Simulation summary

formula & symmetry & system & functional & result \\
\hline
wurtzite GaN & P6$_{3}$mc & pair made of Be in an interstitial position and Fe incorporated on the Ga sublattice ($\mathrm{Be_{i}}$–$\mathrm{Fe_{Ga}}$), charge +2, Cs symmetry & PBEsol at r2SCAN's lattice & mean Be–N distance (defect Be to 3 N neighbours) 1.683 Å \\
wurtzite AlN & - & pair made of Be incorporated on the Al sublattice and Be incorporated on the Al sublattice (BeAl–BeAl), charge -1, Cs symmetry & PBEsol at r2SCAN's lattice & average Be–N bond length (3 bonds) for the defect Be atom closer to its nearest N 1.724 Å; ⟨d(Be–N)⟩ (3 neighbors, defect Be with the larger minimum Be–N distance) 1.783 Å \\